Simulation summary

compound; symmetry; theory; remark; ΔHf [eV/atom]
Lu3Ba; P4/mmm; r2SCAN; -; 0.23
Cd2SiS4; I-42m; LDA; -; -0.72
GaSiO3; P-31m; BEEF-vdW; -; -2.26
TaPt2SSe5; P3m1; r2SCAN+D3(BJ); -; -0.59
La2PtSe; P4/mmm; r2SCAN+SOC; -; -1.68
Ca2SiTe4; I-42m; PET-MAD-S 1.6 (machine-learned potential); -; -0.95
NaAgS; Cmme; PBEsol+D3(BJ); doubtful: it relaxed to a cell whose proportions differ from the given one's by over 8%; -0.64
Ga5In2Sb7; I-4m2; PET-OMAD-S (machine-learned potential); -; -0.10
Al2Ga2Ba2Se3S5; P1; PBEsol; -; -1.30
ThHfBr8; I-4m2; PBEsol; -; -1.65
IrCu; I41/amd; HSE06; doubtful: it includes the strain energy of another functional's geometry; 0.20
Y2GeO5; Cmc21; optB88-vdW; doubtful: it includes the strain energy of another functional's geometry; -3.11